Simulation summary

Q: What does r2SCAN+rVV10 give for Ga3GeSbAs2 (space group Imm2)?
A: The Young's modulus is 108 GPa.

Task: estimate the r2SCAN+U result for Cu$_2$Ta$_4$O$_{11}$ (space group C2/c, No. 15).
Answer: Young's modulus 134 GPa

Q: What does r²SCAN give for La8LuSc5Al2O24 (space group P-1)?
A: The Young's modulus is 223 GPa.